Calculated properties

* Th3P4-type Th3Sb4: r2SCAN+rVV10 density 9.40 g/cm3, decomposition energy (negative if stable) -95 meV per atom, crystal binding energy relative to isolated atoms 5.43 eV atom⁻¹
* ScNiIr2B (P4/mbm, No. 127): r²SCAN density 13.14 g/cm3, crystal binding energy relative to isolated atoms 6.55 eV atom⁻¹, electronic DOS g(E_F) 0.39 per eV per atom
* GdYF6 (P-1, No. 2): r²SCAN density 5.44 g/cm3, decomposition energy (negative if stable) 21 meV per atom, crystal binding energy relative to isolated atoms 6.11 eV atom⁻¹
* (SBr3)(BBr4) (R3m): r2SCAN+D4 density 3.30 g/cm3, decomposition energy (negative if stable) 74 meV per atom
* LiMo4O8 (Pm, No. 6): r2SCAN+U density 5.44 g/cm3, decomposition energy (negative if stable) 63 meV per atom, electronic DOS g(E_F) 0.17 per eV per atom
* HfRuSi (P-62m, No. 189): GGA-PBE density 10.81 g/cm3, decomposition energy (negative if stable) 10 meV per atom, crystal binding energy relative to isolated atoms 6.83 eV atom⁻¹, electronic DOS g(E_F) 0.42 per eV per atom
* Ta2W8Al5 (Cmmm, No. 65): GGA-PBE density 13.84 g/cm3, decomposition energy (negative if stable) 67 meV per atom, crystal binding energy relative to isolated atoms 6.79 eV atom⁻¹, electronic DOS g(E_F) 0.69 per eV per atom
* Tl2AgAsS4 (Fddd, No. 70): r2SCAN+rVV10 density 5.76 g/cm3, decomposition energy (negative if stable) 41 meV per atom, crystal binding energy relative to isolated atoms 3.16 eV atom⁻¹
* Li4BiS2Br3 (R-3m, No. 166): r2SCAN+D4 density 4.32 g/cm3, decomposition energy (negative if stable) 3 meV per atom
* CuNiF5 (C2/c): r2SCAN+U density 4.52 g/cm3, decomposition energy (negative if stable) 62 meV per atom
* ScNiAl6 (R-3m, No. 166): r²SCAN density 3.02 g/cm3, crystal binding energy relative to isolated atoms 3.93 eV atom⁻¹, electronic DOS g(E_F) 0.43 per eV per atom
* Ta11W3Pt2S2 (P4mm, No. 99): r2SCAN+rVV10 density 16.38 g/cm3, crystal binding energy relative to isolated atoms 7.94 eV atom⁻¹, electronic DOS g(E_F) 0.557 per eV per atom
* double perovskite Ba2ScTaO6 (Fm-3m, No. 225): GGA-PBE density 6.96 g/cm3, decomposition energy (negative if stable) -76 meV per atom, crystal binding energy relative to isolated atoms 6.67 eV atom⁻¹
* Li2FeAuAs2 (P-4m2, No. 115): r²SCAN density 6.67 g/cm3, decomposition energy (negative if stable) 70 meV per atom, crystal binding energy relative to isolated atoms 3.24 eV atom⁻¹
* Ta2Re2Si (P-3m1, No. 164): r²SCAN density 14.56 g/cm3, crystal binding energy relative to isolated atoms 7.15 eV atom⁻¹, electronic DOS g(E_F) 0.467 per eV per atom
* YMoC2 (Pnma): r²SCAN density 6.66 g/cm3, decomposition energy (negative if stable) 29 meV per atom, crystal binding energy relative to isolated atoms 6.61 eV atom⁻¹, electronic DOS g(E_F) 0.33 per eV per atom
* HgTa2O6 (P-31m): r²SCAN density 9.25 g/cm3, decomposition energy (negative if stable) 56 meV per atom, crystal binding energy relative to isolated atoms 6.17 eV atom⁻¹
* Cr3S2Cl2 (P-1): r2SCAN+rVV10 density 3.65 g/cm3, crystal binding energy relative to isolated atoms 3.97 eV atom⁻¹
* Li2PbO3 (C2/m, No. 12): r²SCAN density 6.88 g/cm3, decomposition energy (negative if stable) 9 meV per atom, crystal binding energy relative to isolated atoms 3.99 eV atom⁻¹
* Ag2VO4 (C2/m, No. 12): r²SCAN density 5.96 g/cm3, decomposition energy (negative if stable) 43 meV per atom, crystal binding energy relative to isolated atoms 4.45 eV atom⁻¹
* Cs2AgNbSe4 (Fddd, No. 70): GGA-PBE density 4.33 g/cm3, crystal binding energy relative to isolated atoms 3.67 eV atom⁻¹
* Ag2AuSbTe3 (Cc): r2SCAN+rVV10 density 7.78 g/cm3, crystal binding energy relative to isolated atoms 2.97 eV atom⁻¹
* CrF3 (I4132, No. 214): r2SCAN+rVV10 density 2.53 g/cm3, decomposition energy (negative if stable) 134 meV per atom, crystal binding energy relative to isolated atoms 4.60 eV atom⁻¹ [experiment: CrF3 (R-3c): cohesive energy 4.35 eV per atom (heats of formation); CrF3 (rhombohedral, R-3c): density 3.8 g/cm³]
* jeppeite (K2Ti6O13) (C2/m, No. 12): r2SCAN+rVV10 density 3.61 g/cm3, decomposition energy (negative if stable) -21 meV per atom, crystal binding energy relative to isolated atoms 6.50 eV atom⁻¹ [experiment: density 3.3 g/cm³ (single crystal, whiskers)]
* Li3YNiSi2 (P4/nmm): GGA-PBE density 3.08 g/cm3, decomposition energy (negative if stable) 56 meV per atom, crystal binding energy relative to isolated atoms 3.74 eV atom⁻¹, electronic DOS g(E_F) 0.46 per eV per atom
* KBi2Cl7 (Cmmm): r2SCAN+rVV10 density 3.73 g/cm3, decomposition energy (negative if stable) 70 meV per atom, crystal binding energy relative to isolated atoms 2.90 eV atom⁻¹
* KAs2O3Cl (R3m, No. 160): r2SCAN+rVV10 density 3.41 g/cm3, decomposition energy (negative if stable) 0 meV per atom, crystal binding energy relative to isolated atoms 4.01 eV atom⁻¹
* SrAuBi (P63/mmc, No. 194): r²SCAN density 9.10 g/cm3, crystal binding energy relative to isolated atoms 3.35 eV atom⁻¹, electronic DOS g(E_F) 0.037 per eV per atom
* GdUPt2 (Amm2): r²SCAN density 14.37 g/cm3, decomposition energy (negative if stable) -4 meV per atom, crystal binding energy relative to isolated atoms 6.28 eV atom⁻¹, electronic DOS g(E_F) 0.86 per eV per atom
* K2TaO3(OH) (Cm, No. 8): r²SCAN density 4.91 g/cm3, decomposition energy (negative if stable) 12 meV per atom, crystal binding energy relative to isolated atoms 5.28 eV atom⁻¹
* CdMnOF2 (I212121, No. 24): r2SCAN+U density 5.54 g/cm3, decomposition energy (negative if stable) 51 meV per atom
* Mg11Bi8 (P3m1): GGA-PBE density 5.80 g/cm3, decomposition energy (negative if stable) 44 meV per atom, crystal binding energy relative to isolated atoms 2.10 eV atom⁻¹, electronic DOS g(E_F) 0.36 per eV per atom